Ba4NbTaO9 (P63/m), random alloy | DFT (r2SCAN) | cell volume per atom 17.7 A^3/atom
InSbO4 (P21/c, no. 14), tungsten dopant on an antimony site (W_{Sb}) | DD-RSH-CAM | E(0/+) - E_VBM 4.00 eV | E_CBM - E(0/+) 0.02 eV
(1-11) CuScW2O8 surface (P-1, no. 2), O termination above O and O | DFT (r2SCAN) | average surface stress (fxx + fyy)/2 (positive in tension) 1.8 N/m
Ba3(VO)2(PO4)4 (P-1, no. 2), fluorine dopant on an oxygen site (F_{O}), 2i site at (0.27, 0.69, 0.98), in equilibrium with the host's decomposition products | r2SCAN with HSE06 band edges (remark: further charges may be stable) | formation energy ΔEf with the Fermi level at the center of the bandgap -0.05 eV
(001) CaSi2B2O8 surface (P-1, no. 2), O termination above 2 O, from the bulk band edges | hybrid DFT (HSE06) | electron affinity χ 1.01 eV
V0.75In1.25O3 (C2/c, no. 15), random mixed crystal | r2SCAN+U | mean first-shell distance R for V–O pairs 2.06 angstrom | mean first-shell distance R for In–O pairs 2.18 angstrom
Si2N2O (Cmc21), Cr migration by the interstitial mechanism, orthorhombic, charge +1, unpaired electrons: 5 | DFT (r2SCAN) | migration energy along [0 0 1] 0.32 eV
double perovskite Ba2InTaO6, In/Ta site exchange, charge: 0 | DFT (r2SCAN) | antisite pair formation energy (nearby sites) 1.07 eV
cubic ZnS, sodium–vacancy defect pair (Na_{Zn}–v_{Zn}) | hybrid DFT (HSE06) (remark: Na_Zn–v_Zn can rearrange into a lower defect) | E(3-/-) - E_VBM 1.86 eV | E_CBM - E(3-/-) 1.51 eV
(001) Nb2Rh2GaSb surface (I-42d, no. 122), a half-occupied layer of Rh termination above Nb2GaSb, from the bulk band edges | hybrid DFT (HSE06) | electron affinity χ 3.60 eV
(001) BaSrNb4O12 surface (P4/mmm, no. 123), a half-occupied layer of SrO2 termination above Nb2O4 | DFT (r2SCAN) | filled surface-state level above Ev 0.11 eV | average surface stress (fxx + fyy)/2 (positive in tension) 1.2 N/m
Cu2ZnSiSe3S (Cm), (110) surface, ending in half a plane of Se over Cu, from the bulk band edges | hybrid DFT (HSE06) | electron affinity χ 4.35 eV
monoclinic Nb6C5, dilute Cu dopant | DFT (r2SCAN) (remark: it replaces C) | dissolution energy at saturation 2.05 eV | ΔV 7.5 Å³ per solute atom
2H-AlN, zinc–zinc defect pair (Zn_{Al}–Zn_{Al}) | hybrid DFT (HSE06) (remark: shallow levels aren't counted) | most positive stable net charge 1 e | minimum stable defect charge q -2 e
Na2YMoO4(PO4) (Ibca, no. 73), (001) surface plane, 2 O termination above Mo | DFT (r2SCAN) | average surface stress (fxx + fyy)/2 (positive in tension) 0.0 N/m
α-Bi2O2(SeO3), small hole polaron | r2SCAN+rVV10 | trapping energy E_trap 0.43 eV | trap level above the valence band edge 1.20 eV | distortion energy E_dist 0.77 eV | hopping energy barrier E_hop 0.13 eV